Simulation summary

Y3LaO6 [R-3m] was studied in DFT-r2SCAN, where its cell volume per atom equals 15.4 Å³/atom.
NiZnF6 [R-3] was studied in DFT-r2SCAN, where its E_f equals -2.05 eV per atom.